Calculations on Mg(NH3)(H5BN)2 (P21/c) with HSE yield a computed 1L band gap of 5.38 eV.
With r2SCAN with HSE06 band edges, we obtain for a vanadium atom occupying a dysprosium lattice site in Dy2OS2 (P21/c) (4e Wyckoff site, (x, y, z) = (0.08, 0.14, 0.32)) a N_unpaired (excluding 4f, q = +2) of 0.00, a N_unpaired (excluding 4f, q = +1) of 1, a N_unpaired (excluding 4f, q = 0) of 2 and a N_unpaired (excluding 4f, q = -1) of 3.
Calculations on the Gd2HfO5 (100) surface (Cmcm) (top layer Gd2HfO5, then Gd2HfO5, from the bulk band edges) with HSE yield an electron affinity χ of 0.68 eV.
Calculations on an aluminum atom occupying a magnesium lattice site (Al_Mg) in Mg5CdS6 (C2/m) (at (0, 0, 0) on Wyckoff site 2a, growth optimized to form this defect) with r2SCAN with HSE06 band edges yield a formation energy in the +1 charge state with the Fermi level at the valence band maximum of -1.48 eV and a formation energy in the 0 charge state with the Fermi level at the valence band maximum of 1.57 eV.
With HSE, we obtain for a random solid solution of Si(S1−xSex)2 (x = 0.25) (Ibam) a computed VBM–CBM gap of 3.43 eV.
With r2SCAN+rVV10, we obtain for a self-trapped electron in Rb2Pd3Se4 (Fddd) (remark: no self-trapped carrier was found) a polaron stabilization energy of 0.00 eV.
With r²SCAN, we obtain for a random solid solution of InxSc1−xTaO4 (x = 0.9) (P2/c) a mixing energy per atom (ΔE_mix) of 1.0 meV per atom, a regular-solution interaction parameter of 0.066 eV per shared site, a density ρ of 8.10 g/cm^3 and an excess volume relative to Vegard's law of 0.0 %.
With r²SCAN, we obtain for the Co2FeGa (110) surface (Fm-3m) (top layer Co2FeGa, then Co2FeGa) an outward relaxation of surface Fe atoms relative to the slab center of -0.09 Å, an outward relaxation of surface Co atoms relative to the slab center of 0.00 Å and an outward relaxation of surface Ga atoms relative to the slab center of 0.10 Å.
Calculations on the In2Se (010) surface (Pnnm) (top layer a half layer of In, then Se, In, In, Se, In, In, Se, In, In, Se and 2 In) with r2SCAN+rVV10 yield an outward relaxation of surface In atoms relative to the slab center of -0.03 Å.
Calculations on the Y6PtS5 (10-1) surface (C2/m) (top layer Y6PtS5, then Y6PtS5) with r²SCAN yield a specific surface energy of 0.81 J/m².
With r2SCAN with HSE06 band edges, we obtain for N on O's site in scheelite-type BaWO4 (I41/a) (remark: further charges may be stable) an unpaired electron count at charge +3 of 0.00, an unpaired electron count at charge +2 of 1, an unpaired electron count at charge 0 of 1 and an unpaired electron count at charge -1 of 0.00.
With r2SCAN+rVV10 with HSE06 band edges, we obtain for a lithium atom occupying a cadmium lattice site (Li_Cd) in HgCd3Te4 (I-42m) (Wyckoff position 2b at (0, 0, 0.5), most favourable chemical potential limit for the defect) a midgap formation energy of 0.25 eV.
Calculations on the CaHf2Rh3 (100) surface (P4/mmm) (top layer a half layer of Rh, then CaHf2) with r²SCAN yield an isotropic part of the surface stress tensor (positive for tension) of 0.8 N/m.
With r²SCAN, we obtain for MnSnSb2O8 (Cmmm) a Sb–O nearest-neighbor distance of 1.96 Å, a Sn–O nearest-neighbor distance of 2.03 Å and a Mn–O nearest-neighbor distance of 2.10 Å.
With r²SCAN, we obtain for a neutral Zn vacancy in Rh8Zn5B4 (Cmmm) (site 4h at 0.15 0 0.5, Zn-rich) a defect formation enthalpy ΔHf of 1.44 eV.
Calculations on a tantalum atom occupying a zinc lattice site (Ta_Zn) in ZnSe with r2SCAN with HSE06 band edges (remark: further charges may be stable) yield an unpaired electron count at charge +3 of 0.00, an unpaired electron count at charge +2 of 1 and an unpaired electron count at charge +1 of 2.
With HSE, we obtain for the strontium vacancy (V_Sr) in CaFe2O4-type SrIn2O4 an ε(2+/3+) − Ev of 0.42 eV, an Ec − ε(2+/3+) of 3.06 eV, an ε(+/2+) − Ev of 0.72 eV, an Ec − ε(+/2+) of 2.76 eV, an ε(0/+) − Ev of 0.87 eV and an Ec − ε(0/+) of 2.61 eV.
Calculations on a fluorine interstitial (F_i) in Li2GeF6 (P42/mnm) with r2SCAN with HSE06 band edges yield a photoluminescence linewidth at 300 K for recombination of a conduction-band electron with the defect in charge state 0 of 1.11 eV.
Calculations on a lanthanum atom occupying a strontium lattice site (La_Sr) in SrNb2O6 (P21/c) (in the growth regime where the defect forms most readily) with r2SCAN with HSE06 band edges (remark: further charges may be stable) yield a formation energy in the +1 charge state with the Fermi level at the valence band maximum of -4.26 eV.
Calculations on the (10-11) surface of Ba3Mn2O8 (R-3m) (ending in half a plane of Ba over Ba and O, from the bulk band edges) with r2SCAN+U yield an ionisation energy of 3.63 eV.
With r²SCAN, we obtain for the D022 TaAl3 (101) surface (top layer a half layer of Al, then Al and Ta) an outward relaxation of surface Al atoms relative to the slab center of -0.13 Å.
Calculations on a cobalt atom occupying a zinc lattice site (Co_Zn) in Zn8TeSe7 (F-43m) (16e Wyckoff site, (x, y, z) = (0.13, 0.13, 0.13)) with r2SCAN with HSE06 band edges yield an ε(−/0) − Ev of 1.98 eV and an Ec − ε(−/0) of 0.15 eV.
Calculations on the nitrogen vacancy (V_N) in wurtsalt ZnZrN2 (Wyckoff position 1c (2/3, 1/3, 0.19), in equilibrium with the host's decomposition products) with r2SCAN with HSE06 band edges (remark: further charges may be stable) yield a formation energy in the +3 charge state with the Fermi level at the valence band maximum of -1.42 eV, a formation energy in the +2 charge state with the Fermi level at the valence band maximum of -0.67 eV, a formation energy in the +1 charge state with the Fermi level at the valence band maximum of 0.19 eV, a formation energy in the 0 charge state with the Fermi level at the valence band maximum of 2.68 eV and a formation energy in the -2 charge state with the Fermi level at the valence band maximum of 8.22 eV.
With r²SCAN, we obtain for the La2Ni5B4 (001) surface (C2/m) (top layer a half layer of Ni, then La) a work function of 2.55 eV.
With r²SCAN, we obtain for the neutral cobalt vacancy (V_Co) in YCo12B6 (R-3m) (18h site at (0.09, 0.91, 0.37), Co-rich conditions) a formation energy without structural relaxation of 1.66 eV and a ΔM_net of -0.5 μ_B.
With r2SCAN+rVV10 with HSE06 band edges, we obtain for a nickel atom occupying a gallium lattice site (Ni_Ga) in Ag2GaAlSe4 (I-4) a zero-phonon transition energy for electron capture by the q = 0 defect of 1.06 eV, a reorganization energy for electron capture by the q = 0 defect of 0.19 eV, a ⟨ħω⟩ (e⁻ capture, initial q = 0) of 26 meV, a lower-bound Huang-Rhys factor for capture of an electron by the defect with charge 0 of 7.4, a classical electron capture barrier for charge state 0 of 1.00 eV and a luminescence band maximum for radiative capture of an electron by the defect with charge 0 of 0.87 eV.
Calculations on a chlorine atom occupying an oxygen lattice site (Cl_O) in CaCu2O4 (I41/a) with r2SCAN with HSE06 band edges (remark: further charges may be stable) yield an unpaired electron count at charge +1 of 0.00 and an unpaired electron count at charge 0 of 1.
Calculations on the K3SmAs2S8 (11-1) surface (C2/c) (top layer K, then a half layer of K and 3 S) with r2SCAN+rVV10 (remark: 4f levels left out) yield an isotropic part of the surface stress tensor (positive for tension) of 0.1 N/m.
Calculations on a hafnium–magnesium defect pair (Hf_Si–Mg_Si) in α-quartz SiO2 with r²SCAN (remark: the host may rearrange around Hf_Si–Mg_Si(0)) yield an ε(−/0) − Ev of 2.47 eV.
With r2SCAN with HSE06 band edges, we obtain for V on Ta's site in monoclinic RbTaO3 (C2/m) (site 4i at 0.26 0 0.7) (remark: further charges may be stable) an unpaired electron count at charge +3 of 1, an unpaired electron count at charge +1 of 1, an unpaired electron count at charge 0 of 0.00, an unpaired electron count at charge -1 of 1 and an unpaired electron count at charge -2 of 2.
With r²SCAN, we obtain for a random solid solution of MoxCr1−xSi2 (x = 0.238) (P6222) an average Mo–Si bond length of 2.56 Å and an average Cr–Si bond length of 2.52 Å.
Calculations on the orthorhombic KH2PO4 (110) surface (top layer H, then HO2) with r²SCAN yield an outward relaxation of surface H atoms relative to the slab center of -0.07 Å.